At the r²SCAN level, an O atom (bonded to 2 Ga and 1 Zn; 3.95 Å from the defect) at interstitial H (charge +1; as a hydroxyl; nearest metals Zn at 2.5 Å, In at 2.6 Å, Zn at 2.6 Å, Ga at 2.7 Å and Zn at 2.9 Å) in amorphous InGaZnO4 of low density (5.53 g/cm³) (remark: not checked against measurements; a learned potential made the glass; the structure isn't a minimum in HSE06; includes a lasting rearrangement of the glass; without the cell's charged background, about 0.2 eV higher per unit of positive charge; with the core hole its sign may differ) shows an initial-state O 1s binding-energy shift (relative to its element's mean in the defect-free film) of 0.31 eV and an initial-state O 1s binding-energy shift (relative to the same atom without the defect) of 0.18 eV.